With hybrid DFT (HSE06), we obtain for an O vacancy next to Si incorporated on the Al sublattice in theta-Al2O3 (lowest-energy configuration for each charge state) (remark: the supercell may bias an open shell's anisotropy; not checked against measurements) a CTL (+1/0) referenced to the valence band edge, cell volume changed hydrostatically by -1.5% of 5.506 eV, a CTL (+1/0) referenced to the valence band edge, cell volume changed hydrostatically by +1.5% of 5.486 eV, a defect level E(+1/0) − Ev, (001) biaxial strain of -2% of 5.486 eV, a defect level E(+1/0) − Ev, (001) biaxial strain of +2% of 5.482 eV, a CTL (+1/0) referenced to the valence band edge at -1% strain, uniaxial loading along [100] of 5.481 eV and a CTL (+1/0) referenced to the valence band edge at +1% strain, uniaxial loading along [100] of 5.516 eV.